Calculated properties

clean W(110) surface, surface W atom (bonded to 10 W, and to 3 C and N of the adsorbate; level with the adsorbate-free surface's top heavy atom) beside intact adsorbed benzotriazole, surface coverage 0.88 nm⁻²
functional: PBEsol ΔSCF on r2SCAN+rVV10 geometries
remark: its lab check passed, but had no case like this
W 4f7/2 core-level binding energy (CLBE, Fermi-level reference, aligned to one measured peak): 31.35 eV
tungsten 4f7/2 core-electron binding energy shift (ΔCEBE) from the same level in the substrate: -0.04 eV

silicon (Si) (space group Fd-3m), Zr substituting for Si at the 30° Shockley partial, Burgers vector 1/6⟨112⟩, line along ⟨110⟩, glide plane (111), core structure: glide set, with its core atoms paired along the line, one defect per 15.4 Å of line
functional: HSE06 on r2SCAN geometries
remark: the same calculation in r2SCAN missed its lab check
dislocation binding energy of the defect with charge 0, positive if attractive: 1.17 eV

RuCl2(CO)* dissociation to RuCl(CO)* + Cl* on the RuAl(110) surface exposing both Al and Ru
functional: optB88-vdW//rev-vdW-DF2
remark: this method puts whole depositions too far uphill
energy change of the surface reaction, each species adsorbed on its own: -0.16 eV

gallium arsenide (GaAs), complex formed by an As vacancy and a Be-for-Ga substitution, charge 0, atom: Be with 3 As at 2.21 Å, part of the defect
functional: PBEsol ΔSCF on r2SCAN geometries
remark: such values missed their lab check, which had only other elements; one k-point can split like atoms by about 0.3 eV; less sure, as charge may have moved towards the hole
Be 1s core-level shift with respect to Be_Ga in the -1 charge state: 0.68 eV